Computed values

We ran r2SCAN meta-GGA on interstitial-type O defect near the boundary of non-crystalline Al₂O₃ on non-crystalline InGaZn₄O₇ (interface 1, 6.7 Å deep in a-InGaZn₄O₇, charge +2 bonded to 2 O, charge -2 bonded to 1 Ga + 1 In + 2 Zn) (remark: one site in one model; shallow levels aren't counted) and found that its lowest-formation-energy charge state with the Fermi level at the valence band edge of amorphous InGaZn₄O₇ is 1 e and its stable charge state with the Fermi level at the conduction band minimum of a-InGaZn₄O₇ is -2 e.

We ran optB86b-vdW on r2SCAN geometries on vacancy-mediated migration of La in niobium diboride (space group P6/mmm) (on the Nb sublattice, in a pair with one Nb vacancy) (remark: the same calculation in r2SCAN missed its lab check) and found that its activation energy for diffusion with a frozen-in vacancy concentration is 5.65 eV.

We ran ωB97M-V/SMD//B3LYP-D4 with no outer waters and a literature proton hydration energy on the reaction [Mg(C₃H₃O₄)(H₂O)₄]⁺(aq) ⇌ [Mg(C₃H₂O₄)(H₂O)₄](aq) + H⁺(aq) (ligand, in any protonation state: malonate) (remark: this method missed its lab check; the method's mean absolute error on like measurements is 4.1 log units) and found that its acid dissociation exponent at 25 °C is 0.7 and its standard Gibbs energy of reaction (Δ_rG°) at 25 °C is 3.7 kJ mol⁻¹.

We ran ωB97X-D3(BJ) on the addition channel of the gas-phase RuO₄ + HF reaction leading to RuO₃(OH)F (remark: a species has a lower, rearranged form) and found that its H···F separation in the product after cleavage of this bond is 1.86 Å, its Mayer's bond order for the ruptured hydrogen-fluorine bond in the reaction product is 0.03, its product Ru-F bond length (bond formed by the reaction) is 1.95 Å, its Mayer bond order (MBO) of the newly formed Ru–F bond in the product is 0.70, its product H-O bond length (bond formed by the reaction) is 0.98 Å and its Mayer bond order (MBO) of the newly formed H–O bond in the product is 0.93.

We ran harmonic transition-state theory on rev-vdW-DF2 on the dissociation of adsorbed CH₂CH into adsorbed C₂H₂ and adsorbed H on the Si-terminated (021) surface of ZrSi₂ (c < a < b setting) (remark: this method missed its lab check on barriers) and found that its log10 k_fwd (s⁻¹) at 200 °C is 5.0, its log10 k_fwd (s⁻¹) at 300 °C is 6.3, its log10 k_fwd (s⁻¹) at 400 °C is 7.3 and its log10 of the reverse reaction rate per site in s⁻¹ at unit coverages and 300 °C is 6.4.

We ran TASK on r2SCAN geometries on β-phase Ga₂O₃ (C2/m) at a doping level of 3.2×10²¹ cm⁻³ (Re substituting for 8.33% of the Ga atoms) (neutral dopant in a periodic supercell, site coordinated by 6 O, undoped r2SCAN lattice parameters, without SOC) (remark: not checked against measurements) and found that its VBM shift upon doping, with host-core alignment is -0.090 eV, its Bloch spectral weight of the VB edge is 97 %, its projection of the VBM state onto Re is 0.3 % and its valence-band-edge spin splitting ΔE_v (minority − majority) is 0.037 eV.

We ran r2SCAN molecular dynamics on the recoil ejection of Br from the surface of clean Cu(110) surface after addition of 1.4 Br/nm² (Br recoil perpendicular to and away from the surface, outermost site, 2 Br–Cu surface bonds, cell area 0.72 nm², 0 K) (remark: this method missed its lab check on differences between elements' cohesive energies; the fragment may still share charge with the slab where its flight was stopped) and found that its threshold recoil energy is 3.72 eV and its recoil-threshold to frozen-atom-removal energy ratio is 1.08.

When a surface Hf atom (bonded to 6 O; 1.5 Å below the adsorbate-free surface's top heavy atom) beside reacted Zr(NMe2)4 (turned into C8H26N4Zr (with H2 from the slab, on O)) on hydroxylated monoclinic HfO₂(001) surface (7.6 bridging OH/nm²) (surface concentration Γ = 0.95 nm⁻²) is calculated with HSE06 ΔSCF on r2SCAN+rVV10 geometries (remark: its lab check passed, but had no case like this; its calibration, in a metal, may not carry over; other products may be lower; less sure for a transition metal in a compound), the BE(Hf 4f7/2) relative to E_vac of the surface prior to adsorption (single-line experimental calibration) is 21.07 eV.